Simulation summary

Task: estimate the MACE-MPA-0+D3(BJ) (machine-learned potential) result for MgCdIn4O8 (space group No. 216).
Answer: G_Hill 49.62 GPa, VRH-averaged elastic modulus E 132.3 GPa, maximum phonon frequency at Γ (simulation cell) 610.1 1/cm, alloy formation enthalpy from the Fd-3m parent compounds MgIn2O4 and CdIn2O4 11.10 meV atom⁻¹, ν (Hill average) 0.333 and vL (polycrystal) 5.592 km/s

Q: What does MACE-MPA-0+D3(BJ) (machine-learned potential) give for ZnCdAl4O8 (space group No. 216)?
A: The volume per atom is 10.1 Å^3/atom.